Simulation summary

[G0W0@ωB97X-D3(BJ)//ωB97X-D3(BJ)] gaseous c-C4H2F6, name: 1,1,2,2,3,3-hexafluorocyclobutane (remark: not checked against measurements): binding energy of occupied level 19 counted down from the HOMO, degenerate levels counted once = 38.5 eV, binding energy of occupied level 20 counted down from the HOMO, degenerate levels counted once = 40.2 eV
[G0W0@ωB97X-D3(BJ)//ωB97X-D3(BJ)] gaseous HfCl3(OAc), name: (acetato)trichlorohafnium (remark: not checked against measurements): binding energy of occupied level 19 counted down from the HOMO, degenerate levels counted once = 25.2 eV, binding energy of occupied level 20 counted down from the HOMO, degenerate levels counted once = 31.6 eV, binding energy of occupied level 21 counted down from the HOMO, degenerate levels counted once = 34.7 eV
[G0W0@ωB97X-D3(BJ)//ωB97X-D3(BJ)] gaseous La(NEtMe)2(OH), name: bis(ethylmethylamido)(hydroxo)lanthanum (remark: not checked against measurements): binding energy of occupied level 19 counted down from the HOMO, degenerate levels counted once = 26.6 eV, binding energy of occupied level 20 counted down from the HOMO, degenerate levels counted once = 26.9 eV, binding energy of occupied level 21 counted down from the HOMO, degenerate levels counted once = 28.9 eV
[G0W0@ωB97X-D3(BJ)//ωB97X-D3(BJ)] gaseous MoOCl(OiPr), name: chloro(isopropoxo)oxomolybdenum (remark: not checked against measurements): binding energy of occupied level 19 counted down from the HOMO, degenerate levels counted once = 16.3 eV, binding energy of occupied level 20 counted down from the HOMO, degenerate levels counted once = 17.0 eV, binding energy of occupied level 21 counted down from the HOMO, degenerate levels counted once = 20.0 eV, binding energy of occupied level 22 counted down from the HOMO, degenerate levels counted once = 23.1 eV, binding energy of occupied level 23 counted down from the HOMO, degenerate levels counted once = 24.2 eV, binding energy of occupied level 24 counted down from the HOMO, degenerate levels counted once = 24.4 eV